Computed values

- YTlP2S6 [P21]: DFT (r2SCAN) heat of formation -0.94 eV atom⁻¹
- NaCu2ZrCl8 [P-1]: r²SCAN+U+rVV10 heat of formation -1.50 eV atom⁻¹
- La2CuZn4Si3 [P-4m2]: DFT (r2SCAN) heat of formation -0.48 eV atom⁻¹
- NiTmGe2 [Cmcm]: DFT (r2SCAN) heat of formation -0.70 eV atom⁻¹
- Mg3Pd3Al [R-3m]: DFT (r2SCAN) heat of formation -0.65 eV atom⁻¹
- Sn2CuAgSe4 [Fmm2]: r²SCAN+rVV10 heat of formation -0.27 eV atom⁻¹
- Rb3Au3Sb2 [R-3m]: r²SCAN+rVV10 heat of formation -0.51 eV atom⁻¹
- Ni7MgAs2 [I4/mmm]: DFT (r2SCAN) heat of formation -0.15 eV atom⁻¹
- Na3LaCe2S6 [C2/m]: r²SCAN+rVV10 heat of formation -2.10 eV atom⁻¹
- TlSbSiSe4 [P21/m]: r²SCAN+rVV10 heat of formation -0.42 eV atom⁻¹
- ReRb2I2Br4 [I4/m]: r²SCAN+rVV10 heat of formation -1.08 eV atom⁻¹
- PtIr2Rh2 [P-3m1]: DFT (r2SCAN) heat of formation 0.01 eV atom⁻¹
- TiHfCSb [P-3m1]: DFT (r2SCAN) heat of formation -0.79 eV atom⁻¹
- Fe2Ca2O7 [Imma]: r²SCAN+U heat of formation -1.89 eV atom⁻¹
- CuMnS2 [I-42d]: DFT (r2SCAN) heat of formation -0.69 eV atom⁻¹
- Sc3Au4Zn2In2 [P-3m1]: DFT (r2SCAN) heat of formation -0.61 eV atom⁻¹